{"formula": "Mg1 O2 Zn1", "sg": "P3m1", "case": "-1% (0001) biaxial strain", "xc": "rigid-ion Morse (force field)", "energy relative to the unstrained cell [meV/atom]": 1.197, "mean in-plane stress, positive in tension [GPa]": -1.664}
{"formula": "Au", "sg": "I4/mmm", "xc": "PBE", "density of states within about 0.2 eV of the Fermi level [states/eV per atom]": 0.280, "mean Fermi velocity [10⁵ m/s]": 14.00}
{"formula": "Ge1 Mg2 O2 S2", "sg": "Cm", "xc": "MACE-MPA-0 (machine-learned potential)", "lowest optical phonon at the zone centre (negative if imaginary) [cm⁻¹]": 31.04}
{"formula": "WZrC2", "sg": "R-3m", "xc": "LDA", "mean distance to the nearest neighbour [Å]": 2.209, "lattice constant a [Å]": 3.156, "lattice constant c [Å]": 15.51, "mean distance from the Zr site to its 6 nearest neighbours [Å]": 2.288}